{"compound": "diffusion of the pair of substitutional Mo and a vacancy on Al sites along the Σ5 (310)[001] symmetric tilt grain boundary in CsCl-type IrAl", "method": "r2SCAN meta-GGA", "remark": "not checked against measurements; not relaxed in its magnetic state", "energy barrier to migration along [001] [eV]": 2.11, "excess migration barrier over bulk for the easiest direction [eV]": -1.64, "migration barrier in the easiest direction minus the bulk's, plus the segregation energy [eV]": -3.13}
{"compound": "diffusion of the interstitial N along the coincidence interface of Al3Sc(111) with two sheets of graphene", "system": "graphene strained by 1.8% and 1.8% to fit a 3:16 surface-cell match at 30° rotation", "method": "rev-vdW-DF2", "remark": "the same calculation in r2SCAN missed its lab check; an idealized interface", "energy barrier to migration along [10-1] [eV]": 0.81, "energy barrier to migration along [-12-1] [eV]": 0.81, "excess migration barrier over bulk for the easiest direction [eV]": -0.15, "migration barrier in the easiest direction minus the bulk's, plus the segregation energy [eV]": -0.76}
{"compound": "NiSi₂", "space_group": "No. 225", "system": "vacancy-mediated Sc diffusion, Sc substituting for Ni together with an Ni vacancy as the initial state, whose lowest-energy solute-vacancy complex places Sc on an Si site", "method": "PBEsol on r2SCAN geometries", "remark": "not checked against measurements; an upper bound; activation energies built on it missed their lab check", "E_m (3D) [eV]": 3.22, "highest transition-state energy among the impurity hops, referenced to the ground-state impurity–vacancy complex [eV]": 1.54}
{"compound": "ScAl", "space_group": "No. 221", "system": "vacancy-mediated Cr diffusion, replacing aluminum, with an aluminum-site vacancy as its partner", "method": "PBEsol on r2SCAN geometries", "remark": "not checked against measurements; the whole cell distorts, so it may depend on the cell's size; an upper bound; activation energies built on it missed their lab check", "E_m (3D) [eV]": 2.66, "highest transition-state energy among the impurity hops, referenced to the ground-state impurity–vacancy complex [eV]": 1.73}
{"compound": "ZrC", "space_group": "No. 225", "system": "vacancy-mediated Sn diffusion, replacing carbon, with a carbon-site vacancy as its partner", "method": "RPBE on r2SCAN geometries", "remark": "not checked against measurements; activation energies built on it missed their lab check", "E_m (3D) [eV]": 2.89, "highest transition-state energy among the impurity hops, referenced to the ground-state impurity–vacancy complex [eV]": 2.23}
{"compound": "diffusion of the pair of substitutional W and a vacancy on Al sites along the Σ5 (210)[001] symmetric tilt grain boundary in L12 Al3Sc", "method": "r2SCAN meta-GGA", "remark": "not checked against measurements", "energy barrier to migration along [001] [eV]": 1.57, "energy barrier to migration along [1-20] [eV]": 2.14, "excess migration barrier over bulk for the easiest direction [eV]": -0.76, "migration barrier in the easiest direction minus the bulk's, plus the segregation energy [eV]": -2.09}
{"compound": "Ta₂C", "space_group": "No. 164", "system": "interstitial Os (Osᵢ) diffusion", "method": "PBEsol on r2SCAN geometries", "remark": "not checked against measurements; a lower, disordered structure isn't counted", "in-plane migration barrier, (001) plane [eV]": 2.64, "E_m (3D) [eV]": 3.06, "solution energy at the highest saddle point, relative to bulk Os [eV]": 9.63}
{"compound": "Ru₂Al₃", "space_group": "No. 139", "system": "vacancy-mediated Li diffusion, replacing ruthenium, with a ruthenium-site vacancy as its partner", "method": "optB86b-vdW on r2SCAN geometries", "remark": "not checked against measurements; an upper bound; activation energies built on it missed their lab check", "in-plane migration barrier, (001) plane [eV]": 3.14, "upper bound on the migration barrier for three-dimensional diffusion [eV]": 5.71, "highest transition-state energy among the impurity hops, referenced to the ground-state impurity–vacancy complex [eV]": 1.67}